MgRhH2 (P4/mmm) | r²SCAN+rVV10 | largest plasma energy ħω_p along any direction 7.10 eV | range of the plasma energy ħω_p over all directions (highest minus lowest) 3.61 eV
La₄Zn₃As₈ (P4̄2m, No. 111) | r²SCAN+rVV10 | largest plasma energy ħω_p along any direction 5.44 eV | range of the plasma energy ħω_p over all directions (highest minus lowest) 4.28 eV
Sr₂GaSn (Amm2, No. 38) | r²SCAN+rVV10 | largest plasma energy ħω_p along any direction 3.35 eV | range of the plasma energy ħω_p over all directions (highest minus lowest) 2.40 eV
KPd₂H₄ (I4/mmm, No. 139) | r²SCAN+rVV10 | largest plasma energy ħω_p along any direction 5.47 eV | range of the plasma energy ħω_p over all directions (highest minus lowest) 4.97 eV
NbTeSe (P3m1, No. 156) | r²SCAN+rVV10 | largest plasma energy ħω_p along any direction 4.25 eV | range of the plasma energy ħω_p over all directions (highest minus lowest) 1.94 eV
La₂Os₂I (P6₃/mmc, No. 194) | r²SCAN+rVV10 | largest plasma energy ħω_p along any direction 2.36 eV | ratio of the second-smallest to the smallest plasma frequency 1.7
Ba₂AcAu₃Si₃ (Amm2, No. 38) | r²SCAN+rVV10 | largest plasma energy ħω_p along any direction 3.97 eV | range of the plasma energy ħω_p over all directions (highest minus lowest) 1.61 eV
LiZn₂ (P6₃/mmc, No. 194) | r²SCAN+rVV10 | largest plasma energy ħω_p along any direction 8.93 eV | range of the plasma energy ħω_p over all directions (highest minus lowest) 2.31 eV
YCuAs₂ (P4/nmm, No. 129) | r²SCAN+rVV10 | largest plasma energy ħω_p along any direction 6.63 eV | ratio of the second-smallest to the smallest plasma frequency 5.4
ordered Ta₀.₅Nb₂.₅Te₂ (P4/mmm, No. 123) | r²SCAN+rVV10 | largest plasma energy ħω_p along any direction 4.97 eV | range of the plasma energy ħω_p over all directions (highest minus lowest) 3.61 eV
Cu9S5 (R-3m) | r²SCAN+rVV10 | largest plasma energy ħω_p along any direction 2.53 eV | range of the plasma energy ħω_p over all directions (highest minus lowest) 1.09 eV
KNiAs (P4/nmm, No. 129) | r²SCAN+rVV10 | largest plasma energy ħω_p along any direction 4.69 eV | range of the plasma energy ħω_p over all directions (highest minus lowest) 3.06 eV